At the a switching path (energies and Berry phases in r2SCAN+U+rVV10) level, rhombohedral bismuth ferrite shows an intrinsic ferroelectric switching field Esw of 10.9 MV/cm.
According to a switching path (energies and Berry phases in r2SCAN+rVV10), Ca3Ga4O9 (calcium gallium oxide) (space group Cmm2, No. 35) has an intrinsic ferroelectric switching field Esw of 837.9 MV/cm.